{"formula": "monoclinic Ti2CuAl3", "sg": "Cm", "case": "-1.5% biaxial strain in the (010) plane", "xc": "DFT (PBE)", "density of states N(E) averaged over approximately EF ± 0.2 eV [states/eV per atom]": 0.736}
{"formula": "NbTa2O6", "sg": "P-3m1", "case": "+2.4% biaxial strain in the (0001) plane, other dimensions held", "xc": "revPBE", "density of states N(E) averaged over approximately EF ± 0.2 eV [states/eV per atom]": 0.582}
{"formula": "orthorhombic IrMoO5", "sg": "Amm2", "case": "+0.8% biaxial strain in the (001) plane", "xc": "DFT (PBE)", "density of states N(E) averaged over approximately EF ± 0.2 eV [states/eV per atom]": 0.287, "strain energy [meV atom⁻¹]": 2.812, "avg. in-plane stress (+ = tension) [GPa]": 4.100}
{"formula": "rhombohedral Ti2Si2MoC5", "sg": "R3m", "case": "-0.5% biaxial strain in the (10-10) plane", "xc": "vdW-DF-C09", "density of states N(E) averaged over approximately EF ± 0.2 eV [states/eV per atom]": 0.337}
{"formula": "trigonal WMoN2", "sg": "P-3m1", "case": "-1.5% biaxial strain in the (0001) plane, other dimensions held", "xc": "r2SCAN meta-GGA", "density of states N(E) averaged over approximately EF ± 0.2 eV [states/eV per atom]": 0.420, "average Fermi velocity [10⁵ m/s]": 7.687}
{"formula": "cubic Cs2PtAuF6", "sg": "Fm-3m", "xc": "DFT (PBE)", "density of states N(E) averaged over approximately EF ± 0.2 eV [states/eV per atom]": 0.182}
{"formula": "rhombohedral InGaNSb", "sg": "R3m", "case": "-0.8% uniaxial strain along [0001]", "xc": "DFT (PBEsol)", "density of states N(E) averaged over approximately EF ± 0.2 eV [states/eV per atom]": 0.227, "longitudinal stress in uniaxial tension (+) or compression (−) [GPa]": -0.825}
{"formula": "tetragonal TiCoCuAl", "sg": "P4mm", "xc": "PW91", "density of states N(E) averaged over approximately EF ± 0.2 eV [states/eV per atom]": 0.696, "average Fermi velocity [10⁵ m/s]": 3.006}
{"formula": "hexagonal Ti6ZnSb", "sg": "P-6m2", "case": "at 7.5 GPa", "xc": "DFT (PBE)", "density of states N(E) averaged over approximately EF ± 0.2 eV [states/eV per atom]": 0.826}
{"formula": "Mo", "sg": "Fm-3m", "xc": "DFT (PBEsol)", "density of states N(E) averaged over approximately EF ± 0.2 eV [states/eV per atom]": 1.206, "average Fermi velocity [10⁵ m/s]": 5.614}
{"formula": "monoclinic TiNbN2", "sg": "C2/m", "case": "+0.75% uniaxial strain along [010]", "xc": "vdW-DF-cx", "density of states N(E) averaged over approximately EF ± 0.2 eV [states/eV per atom]": 0.410}
{"formula": "CsCl-type MgPd", "sg": "Pm-3m", "xc": "DFT-LDA", "density of states N(E) averaged over approximately EF ± 0.2 eV [states/eV per atom]": 0.422, "free-carrier plasma energy averaged over all directions [eV]": 7.649, "(ρλ)_avg over directions [10⁻¹⁶ Ω m²]": 7.941}
{"formula": "orthorhombic Cu2SiP2", "sg": "Pmmm", "xc": "r2SCAN meta-GGA", "density of states N(E) averaged over approximately EF ± 0.2 eV [states/eV per atom]": 0.370}
{"formula": "monoclinic AgInCuSn", "sg": "Pm", "case": "+1.2% biaxial strain in the (001) plane", "xc": "DFT (PBEsol)", "density of states N(E) averaged over approximately EF ± 0.2 eV [states/eV per atom]": 0.342, "strain energy [meV atom⁻¹]": 0.912}
{"formula": "hexagonal palladium diselenide", "sg": "P63/mmc", "xc": "TPSS", "density of states N(E) averaged over approximately EF ± 0.2 eV [states/eV per atom]": 0.544}
{"formula": "orthorhombic TaGeSi", "sg": "Fdd2", "xc": "r2SCAN meta-GGA", "density of states N(E) averaged over approximately EF ± 0.2 eV [states/eV per atom]": 0.250}
{"formula": "rhombohedral TiNb", "sg": "R-3m", "xc": "DFT (PBEsol)", "density of states N(E) averaged over approximately EF ± 0.2 eV [states/eV per atom]": 1.584, "average Fermi velocity [10⁵ m/s]": 4.063, "E − E(P3m1) [meV atom⁻¹]": 18.73}
{"formula": "hexagonal SnReS2Se2", "sg": "P-6m2", "xc": "DFT (PBE)", "density of states N(E) averaged over approximately EF ± 0.2 eV [states/eV per atom]": 0.565}
{"formula": "orthorhombic ZrTi2TaSi4", "sg": "Pmmm", "case": "at 16 GPa", "xc": "SCAN", "density of states N(E) averaged over approximately EF ± 0.2 eV [states/eV per atom]": 0.423}
{"formula": "tetragonal strontium iron niobate", "sg": "P4/mmm", "xc": "r2SCAN meta-GGA", "remark": "not the ground state", "density of states N(E) averaged over approximately EF ± 0.2 eV [states/eV per atom]": 0.123, "spin polarization P close to the Fermi level [%]": -40.52, "highest spin magnetic moment among all atomic sites [Bohr magnetons]": 3.796}
{"formula": "monoclinic SnSi2CGe2", "sg": "Cm", "case": "+3.38% shear strain between [001] and [010]", "xc": "PBE+SOC", "density of states N(E) averaged over approximately EF ± 0.2 eV [states/eV per atom]": 0.172}
{"formula": "cubic Mn3Al", "sg": "Fm-3m", "xc": "DFT-LDA", "remark": "not the ground state", "density of states N(E) averaged over approximately EF ± 0.2 eV [states/eV per atom]": 1.564, "average Fermi velocity [10⁵ m/s]": 1.727, "spin polarization P close to the Fermi level [%]": 23.44, "highest spin magnetic moment among all atomic sites [Bohr magnetons]": 0.620}
{"formula": "orthorhombic MnCoPdNi", "sg": "Pmm2", "case": "+2.25% biaxial strain in the (100) plane", "xc": "DFT (PBE)", "density of states N(E) averaged over approximately EF ± 0.2 eV [states/eV per atom]": 0.768, "average Fermi velocity [10⁵ m/s]": 3.018, "spin polarization P close to the Fermi level [%]": -49.60, "highest spin magnetic moment among all atomic sites [Bohr magnetons]": 3.438}
{"formula": "MoBC", "sg": "P-6m2", "xc": "r2SCAN meta-GGA", "remark": "doubtful: it relaxed to a cell whose proportions differ from the given one's by over 8%", "density of states N(E) averaged over approximately EF ± 0.2 eV [states/eV per atom]": 0.563, "average Fermi velocity [10⁵ m/s]": 4.953}
{"formula": "RuNiGe2", "sg": "P4/mmm", "case": "+1.5% biaxial strain in the (001) plane", "xc": "MS2", "density of states N(E) averaged over approximately EF ± 0.2 eV [states/eV per atom]": 0.543}
{"formula": "cubic SiSn", "sg": "Fm-3m", "xc": "DFT (PBEsol)", "density of states N(E) averaged over approximately EF ± 0.2 eV [states/eV per atom]": 0.529}
{"formula": "AuBiS2", "sg": "P3m1", "case": "on the lattice of AuBiSe2", "xc": "DFT (PBEsol)", "density of states N(E) averaged over approximately EF ± 0.2 eV [states/eV per atom]": 0.241, "average Fermi velocity [10⁵ m/s]": 3.976}
{"formula": "monoclinic LaNbS4", "sg": "Cm", "case": "at 1 GPa", "xc": "PBE+D3(BJ)", "remark": "doubtful", "density of states N(E) averaged over approximately EF ± 0.2 eV [states/eV per atom]": 0.371}
{"formula": "cubic NbMn2Al", "sg": "Fm-3m", "case": "on the lattice of NbRu2Al", "xc": "DFT (PBE)", "density of states N(E) averaged over approximately EF ± 0.2 eV [states/eV per atom]": 0.885, "average Fermi velocity [10⁵ m/s]": 1.998, "spin polarization P close to the Fermi level [%]": -91.84, "highest spin magnetic moment among all atomic sites [Bohr magnetons]": 1.294, "free-carrier plasma energy averaged over all directions [eV]": 2.693, "(ρλ)_avg over directions [10⁻¹⁶ Ω m²]": 15.19}
{"formula": "niobium(IV) selenide", "case": "atomically thin sheet, +1% uniaxial strain along a shortest lattice vector", "xc": "DFT (PBE)", "density of states N(E) averaged over approximately EF ± 0.2 eV [states/eV per atom]": 0.914, "strain energy [meV atom⁻¹]": 0.694, "in-plane uniaxial stress (+ tensile, − compressive) [N/m]": 0.730}
{"formula": "2H-TaS2", "sg": "P63/mmc", "case": "at 1.5 GPa", "xc": "optB88-vdW", "density of states N(E) averaged over approximately EF ± 0.2 eV [states/eV per atom]": 0.766}
{"formula": "Li2AuGa", "sg": "F-43m", "xc": "DFT (PBEsol)", "density of states N(E) averaged over approximately EF ± 0.2 eV [states/eV per atom]": 0.292, "average Fermi velocity [10⁵ m/s]": 10.45, "free-carrier plasma energy averaged over all directions [eV]": 7.750, "(ρλ)_avg over directions [10⁻¹⁶ Ω m²]": 8.833}